Computed values

* orthorhombic P$_{2}$Tc (Pnnm): PET-MAD, harmonic (on a structure that the potential relaxed and DFT didn't) minimum optical mode frequency at Γ from a machine-learning force field (MLFF, imaginary modes negative) 133 cm⁻¹, maximum phonon frequency at Γ from a machine-learned interatomic potential (no NAC) 404 cm⁻¹, MLIP-predicted frequency of the softest cell-doubling mode (negative for an unstable mode) 98 cm⁻¹, largest imaginary phonon frequency from a machine-learning potential (given as negative, 0 if none) 0 cm⁻¹, maximum phonon frequency (machine-learning potential) 404 cm⁻¹, average phonon frequency from a machine-learning interatomic potential 247 cm⁻¹